Computed values

With r2SCAN + T-matrix and Boltzmann transport, we obtain for P<sub>As</sub> in cubic boron arsenide (F-43m) (neutral charge state, defect density 1×10²⁰ cm⁻³) (remark: this method missed its lab check) a reduction in lattice thermal conductivity at room temperature of 82 % and a defect-induced thermal resistivity at room temperature of 3.1 m K/kW.
With r2SCAN + T-matrix and Boltzmann transport, we obtain for interstitial C in zinc-blende BP (F-43m) (charge +1, 1 unpaired electron, no free-carrier scattering, 1e20 defects/cm³) (remark: this method missed its lab check on dopants that give free carriers; leaves out scattering by the defect's spin or reorientation) a reduction in lattice thermal conductivity at room temperature of 59 % and a defect-induced thermal resistivity at room temperature of 3.0 m K/kW.
With HSE06 (partly with r2SCAN force constants) + T-matrix and Boltzmann transport, we obtain for In on Al's site in α-Al2O3 (R-3c) (neutral, 1e20 defects/cm³, averaged over directions) (remark: the same calculation in r2SCAN missed its lab check) a reduction in lattice thermal conductivity at room temperature of 25 % and a defect-induced thermal resistivity at room temperature of 9.1 m K/kW.
With r2SCAN + T-matrix and Boltzmann transport, we obtain for interstitial Al in 3C-SiC (F-43m) (charge +3, no free-carrier scattering, 1e20 defects/cm³) (remark: this method missed its lab check on dopants that give free carriers; the defect's scattering is probably a little low; may not be converged in the phonon mesh) a reduction in lattice thermal conductivity at room temperature of 43 % and a defect-induced thermal resistivity at room temperature of 1.5 m K/kW.
With HSE06 (partly with r2SCAN force constants) + T-matrix and Boltzmann transport, we obtain for Au<sub>In</sub> in cubic indium phosphide (F-43m) (net charge -2 per defect, number density 1 x 10^20/cm^3, scattering by free charge carriers excluded) (remark: the same calculation in r2SCAN missed its lab check on dopants that give free carriers; the defect's scattering is probably a little low) a reduction in lattice thermal conductivity at room temperature of 66 % and a defect-induced thermal resistivity at room temperature of 27 m K/kW.
Calculations on Be<sub>Ga</sub> in β-gallium oxide (C2/m) (tetrahedrally coordinated Ga site, charge state -1, free-carrier scattering neglected, defect concentration 1 × 10²⁰ cm⁻³, directionally averaged) with r2SCAN + T-matrix and Boltzmann transport (remark: this method missed its lab check on dopants that give free carriers; the defect's scattering is probably a little low; the change in the bonds probably reaches beyond the atoms calculated; probably a little high, from the phonon mesh) yield a reduction in lattice thermal conductivity at room temperature of 8.3 % and a defect-induced thermal resistivity at room temperature of 4.8 m K/kW.
With HSE06 (partly with r2SCAN force constants) + T-matrix and Boltzmann transport, we obtain for Sn<sub>P</sub> in zincblende gallium phosphide (net charge -1 per defect, number density 1 x 10^20/cm^3, scattering by free charge carriers excluded) (remark: the same calculation in r2SCAN missed its lab check on dopants that give free carriers; the defect's scattering is probably a little low) a reduction in lattice thermal conductivity at room temperature of 64 % and a defect-induced thermal resistivity at room temperature of 16 m K/kW.
Calculations on Mo on C's site in C (Fd-3m) (charge +1, 1 unpaired electron, no free-carrier scattering, 1e20 defects/cm³) with PBEsol (partly with r2SCAN force constants) + T-matrix and Boltzmann transport (remark: the same calculation in r2SCAN missed its lab check on dopants that give free carriers; leaves out scattering by the defect's spin or reorientation; rough, as its electronic state depends on the k-points; sensitive to a small gap between the defect's levels) yield a reduction in lattice thermal conductivity at room temperature of 86 % and a defect-induced thermal resistivity at room temperature of 2.7 m K/kW.
Calculations on Co<sub>In</sub> in indium gallium zinc oxide (ZnInGaO<sub>4</sub>) (R3m) (ordered structure, neutral defects, concentration 1 × 10²⁰ cm⁻³, directionally averaged) with HSE06 (partly with r2SCAN force constants) + T-matrix and Boltzmann transport (remark: the same calculation in r2SCAN missed its lab check; the real, disordered material conducts heat much less well; probably a little high, from the phonon mesh) yield a reduction in lattice thermal conductivity at room temperature of 6.8 % and a defect-induced thermal resistivity at room temperature of 2.9 m K/kW.
Calculations on I<sub>Si</sub> in c-silicon (net charge +1 per defect, number density 1 x 10^20/cm^3, scattering by free charge carriers excluded) with PBEsol (partly with r2SCAN force constants) + T-matrix and Boltzmann transport (remark: the same calculation in r2SCAN missed its lab check on dopants that give free carriers; rough, as its electronic state depends on the k-points) yield a reduction in lattice thermal conductivity at room temperature of 65 % and a defect-induced thermal resistivity at room temperature of 14 m K/kW.
Calculations on B<sub>As</sub> in zincblende gallium arsenide (F-43m) (net charge -2 per defect, number density 1 x 10^20/cm^3, scattering by free charge carriers excluded) with HSE06 (partly with r2SCAN force constants) + T-matrix and Boltzmann transport (remark: the same calculation in r2SCAN missed its lab check on dopants that give free carriers; the defect's scattering is probably a little low) yield a reduction in lattice thermal conductivity at room temperature of 26 % and a defect-induced thermal resistivity at room temperature of 7.6 m K/kW.
With HSE06 (partly with r2SCAN force constants) + T-matrix and Boltzmann transport, we obtain for a vacancy on the Sb sublattice of aluminum antimonide (AlSb) (F-43m) (net charge +3 per defect, number density 1 x 10^20/cm^3, scattering by free charge carriers excluded) (remark: the same calculation in r2SCAN missed its lab check on dopants that give free carriers; the defect's scattering is probably a little low; a lower structure may have been missed; this charge state may not be the stable one) a reduction in lattice thermal conductivity at room temperature of 80 % and a defect-induced thermal resistivity at room temperature of 58 m K/kW.